First-principles data

1. clean Ir(111), band of the in-plane vibration of H bonded to three Ir (the higher in wavenumber of 2 such; one mode per cell) at the reacting site after the step SiHMe3 → SiMe3* + H*, slab model with a cell area of 1.0 nm²: DFT-PBEsol (remark: such values missed their lab check in r2SCAN+rVV10; the product may have lower forms) harmonic normal-mode frequency 741 cm-1
2. zinc-blende ZnS(110) slab bearing two intact H2S, one SH and one H for every three surface Zn atoms, band of the Hf-Cl stretch of Cl bonded to Hf (mixed with the Zn-S stretch of SH bonded to Hf and Zn; one mode per cell) at the reacting site after the step S-H* + HfCl4 → S-HfCl3* + HCl, slab model with a cell area of 1.2 nm²: r2SCAN+rVV10 (remark: the product may have lower forms) harmonic normal-mode frequency 314 cm-1, harmonic frequency with H replaced by D 312 cm-1
3. GaN(0001) slab with its topmost Ga atoms present as 75% Ga–NH2 and 25% Ga–NH3, band of the Ga-N stretch of NH2 bonded to Ga (mixed with the torsion of NH2 bonded to Ga; 11 modes per cell), slab model with a cell area of 1.0 nm²: r2SCAN+rVV10 (remark: the slab has an unscreened polarization field) ω_harm (intensity-weighted mean) 552 cm-1, harmonic frequency with H replaced by D 483 cm-1
4. hydroxylated α-Al2O3(0001) with a bridging OH density of 15.3 nm⁻², band of the symmetric C-H stretch of CH3 bonded to C (2 modes per cell) at the reacting site after the step Ru(dmbd)(CO)3 → Ru(dmbd)(CO)2* + CO (dmbd = 2,3-dimethylbutadiene), slab model with a cell area of 1.4 nm²: r2SCAN+rVV10 (remark: such values missed their lab check in r2SCAN+rVV10; the product may have lower forms) ω_harm (intensity-weighted mean) 3013 cm-1, anharmonic wavenumber estimated from a Morse potential 2885 cm-1, harmonic frequency with H replaced by D 2169 cm-1
5. α-cristobalite SiO2(101) with 4.9 single silanols per nm², band of the Hf-O stretch of O bonded to Hf and Zr (mixed with the Zr-O stretch of O bonded to Hf and Zr; one mode per cell) at the reacting site after the step Zr-O-H* + HfCl4 → Zr-O-HfCl3* + HCl (earlier: ZrCl4 binds at O-H and loses Cl as HCl, then H2O replaces the grafted group's Cl with OH, releasing HCl (three times)), 1.6 nm² cell: r2SCAN+rVV10 (remark: such values missed their lab check in r2SCAN+rVV10; the product may have lower forms; less sure, as it couples to atoms that were held) harmonic normal-mode frequency 624 cm-1
6. w-AlN, boron substituting for aluminum complexed with calcium substituting for aluminum, charge -1, Cs symmetry, local vibrational mode: the 2nd highest of 3: PBEsol at r2SCAN's lattice (remark: may lie within the host's longitudinal optical band) mode frequency (harmonic) 905 cm-1
7. beta-Si3N4 (No. 176), phosphorus substituting for silicon complexed with titanium substituting for silicon, charge -2, C1 symmetry, local vibrational mode: the only one found about its light atoms, mostly of atoms other than the defect's P, in a phonon gap: RPBE at r2SCAN's lattice (remark: its lab check passed, but had no case like this) mode frequency (harmonic) 786 cm-1
8. hydroxylated monoclinic HfO2(001), with 7.6 bridging OH per nm², band of the Hf-O stretch of OH bonded to two Hf (mixed with the antisymmetric Hf-O stretch of O bonded to three Hf; bend of OH bonded to two Hf; one mode per cell) at the reacting site before the step O-H* + (O)2HfCl2* → (O)3HfCl* + HCl (earlier: HfCl4 binds at O-H and loses Cl as HCl, then the grafted group loses Cl as HCl to another O-H; one surface proton had also moved), 1.1 nm² cell: r2SCAN+rVV10 (remark: such values missed their lab check in r2SCAN+rVV10; less sure, as it couples to atoms that were held) harmonic normal-mode frequency 426 cm-1
9. zincblende Si0.5Ge0.5, phosphorus substituting for germanium, an ordered alloy, charge +1, Td symmetry, local vibrational mode: the 2nd highest of 2, degenerate, in a phonon gap: HSE06 at r2SCAN's lattice (remark: its lab check passed, but had no case like this) harmonic vibrational frequency (64-site supercell, single k-point) 255 cm-1
10. Ge(100)-(2×1), with one OH and one H on each dimer, and every OH on the same side of the row, band of the Ge-O stretch of OH bonded to Ge (3 modes per cell) at the reacting site before the step O-H* + MoO2Cl2 → O-MoO2Cl* + HCl, 1.3 nm² cell: r2SCAN+rVV10 ω_harm (intensity-weighted mean) 664 cm-1, harmonic frequency with H replaced by D 647 cm-1
11. a-InGaZnO4 surface at a coverage of 6.9 OH/nm², band of the antisymmetric Ga-O stretch of O bonded to three Ga and Zn (mixed with the Zn-O stretch of O bonded to three Ga and Zn; one mode per cell) at the reacting site before the step O-GaMe2* + H2O → O-GaMe(OH)* + CH4 (earlier: GaMe3 binds at O-H and loses Me as CH4), slab model with a cell area of 1.2 nm²: r2SCAN+rVV10 (remark: such values missed their lab check in r2SCAN+rVV10; one small patch, and a learned potential made the glass; less sure, as it couples to atoms that were held) harmonic normal-mode frequency 577 cm-1, harmonic frequency with H replaced by D 553 cm-1
12. clean InAs(110), band of the Hf-Cl stretch of Cl bonded to Hf (the lower in wavenumber of 2 such; one mode per cell) at the reacting site after the step HfCl4 → HfCl3* + Cl*, slab model with a cell area of 1.6 nm²: DFT-PBEsol (remark: the product may have lower forms) harmonic normal-mode frequency 352 cm-1
13. zincblende ZnSe, lithium substituting for zinc complexed with lithium substituting for zinc, charge 0, Cs symmetry, local vibrational mode: the highest of 4: DFT-r2SCAN mode frequency (harmonic) 502 cm-1, harmonic vibrational frequency (64-site supercell, single k-point) 502 cm-1, harmonic vibrational wavenumber for ⁶Li replacing ⁷Li on both of the defect's Li atoms 540 cm-1
14. 4H-SiC(0001) with one Si–H bond at every outermost Si atom, band of the skeletal bend at N bonded to two C and Hf (mixed with the skeletal bend at Hf bonded to three N and Si; torsion of CH3 bonded to N; 2 modes per cell) at the reacting site after the step Si-H* + Hf(NMe2)4 → Si-Hf(NMe2)3* + HNMe2, slab model with a cell area of 1.0 nm²: rev-vdW-DF2 (remark: the product may have lower forms; less sure, as it couples to atoms that were held) ω_harm (intensity-weighted mean) 295 cm-1
15. Ru(0001)-(2×2)-O (hcp hollow, 1/4 ML), band of the Mo-O stretch of O bonded to Mo (one mode per cell) at the reacting site after the step MoO2Cl2 → MoO2Cl* + Cl*, slab model with a cell area of 1.0 nm²: rev-vdW-DF2 (remark: such values missed their lab check in r2SCAN+rVV10; the product may have lower forms) harmonic normal-mode frequency 953 cm-1
16. 2H-WS2 (P63/mmc), C on S's site next to a vacancy of S, 2H polytype, at the measured lattice, charge -1, Cs but nearly C3v symmetry, local vibrational mode: the 2nd highest of 3, mainly a stretch of W-C: DFT-PBEsol mode frequency (harmonic) 750 cm-1
17. clean Mo(110), band of the antisymmetric C-H stretch of CH3 bonded to three Mo (one mode per cell) at the reacting site after the step OMe* → O* + CH3* (earlier: OMe is adsorbed alone), slab model with a cell area of 1.1 nm²: r2SCAN+rVV10 (remark: such values missed their lab check in r2SCAN+rVV10; the product may have lower forms) harmonic normal-mode frequency 2710 cm-1, anharmonic wavenumber estimated from a Morse potential 2578 cm-1, harmonic frequency with H replaced by D 1998 cm-1
18. beta-Ga2O3, zirconium substituting for gallium complexed with hydrogen in an interstitial position, charge 0, at a 6-fold site of Ga, Cs symmetry, local vibrational mode: the highest of 3: PBEsol at r2SCAN's lattice harmonic vibrational frequency (80-site supercell, single k-point) 1444 cm-1
19. clean Al(111), band of the rock of CH3 bonded to N (the 2nd highest in wavenumber of 3 such; one mode per cell) at the reacting site before the step SiMe3* → SiMe2* + Me* (earlier: SiMe3(NMe2) dissociates at its bond to NMe2), slab model with a cell area of 1.1 nm²: rev-vdW-DF2 (remark: such values missed their lab check in r2SCAN+rVV10) harmonic normal-mode frequency 1121 cm-1
20. otherwise hydrogen-terminated Si(110) surface, band of the Si-H stretch of SiH bonded to Ge and two Si (one mode per cell) beside the reacting site before the step AsH3(g) → AsH2* + H* (at two bonded surface atoms (bare Ge and bare Ge)), slab model with a cell area of 1.3 nm²: rev-vdW-DF2 harmonic normal-mode frequency 2048 cm-1
21. zincblende AlAs, oxygen substituting for arsenic complexed with an aluminum vacancy, charge 0, C3v symmetry, local vibrational mode: the 2nd highest of 5: PBEsol at r2SCAN's lattice (remark: the ground state's spin is unsure; may lie within the host's longitudinal optical band) harmonic vibrational frequency (64-site supercell, single k-point) 409 cm-1
22. 2H-MoS2 (No. 194), carbon substituting for sulfur complexed with rhenium substituting for molybdenum, 2H polytype, at the measured lattice, charge 0, Cs symmetry, local vibrational mode: the highest of 3: DFT-HSE06 mode frequency (harmonic) 606 cm-1